First-principles data

| Crystal | Symmetry | Case | Functional | Defect formation energy [eV] |
|---|---|---|---|---|
| Lu2CdS4 thiospinel | - | neutral vacant sulfur site (Va_S), S-rich conditions | r2SCAN+rVV10 | 3.92 |
| chalcopyrite CuGaS2 | I-42d, #122 | neutral vacant sulfur site (Va_S), S-rich conditions | DFT-r2SCAN | 2.96 |
| HgCd2Te2Se | Cmc21 | neutral Cd vacancy, Cd-rich | r2SCAN+rVV10 | 2.55 |
| Cd2Zn2TeSe3 | C2 | neutral Zn vacancy, Zn-rich | DFT-r2SCAN | 3.36 |
| orthorhombic TiRu7O16 | Immm, #71 | neutral vacant oxygen site (Va_O), O-rich conditions | DFT-r2SCAN | 3.55 |
| rhombohedral ordered Mg0.5Hg0.5Te | R3m, #160 | neutral vacant tellurium site (Va_Te), Te-rich conditions | r2SCAN+rVV10 | 1.82 |
| orthorhombic BaAg | Pnma, #62 | neutral vacant barium site (Va_Ba), Ba-rich conditions | DFT-r2SCAN | 1.71 |
| double perovskite Ba2MgWO6 | Fm-3m | neutral O vacancy, O-rich | DFT-r2SCAN | 6.61 |
| tetrarooseveltite (BiAsO4) | - | neutral vacant oxygen site (Va_O), O-rich conditions | DFT-r2SCAN | 2.36 |
| orthorhombic Ru5Ir3 | Pmm2, #25 | neutral vacant iridium site (Va_Ir), Ir-rich conditions | DFT-r2SCAN | 1.72 |
| cubic Sc3GaN | Pm-3m, #221 | neutral vacant nitrogen site (Va_N), N-rich conditions | DFT-r2SCAN | 5.46 |
| AgCd2GaS4 | Pmn21 | neutral S vacancy, S-rich | r2SCAN+rVV10 | 2.54 |
| Cu2HgIn2S5 | Cm | neutral Cu vacancy, Cu-rich | DFT-r2SCAN | 0.67 |
| monoclinic Sr2PtCu | P2_1/m, #11 | neutral vacant copper site (Va_Cu), Cu-rich conditions | DFT-r2SCAN | 0.25 |
| cubic Li4Zr3S8 | P4_132, #213 | neutral vacant sulfur site (Va_S), S-rich conditions | DFT-r2SCAN | 3.88 |
| orthorhombic GdTa3O9 | Pnma, #62 | neutral vacant oxygen site (Va_O), O-rich conditions | DFT-r2SCAN | 5.41 |